Simulation summary

We ran DFT (LDA) on neutral Ru on the Hf site in HfRuNiSi2 in I-4m2 (25 atoms per supercell) and found that its density of states within about 0.4 eV of the Fermi level is 0.520 states/eV per atom.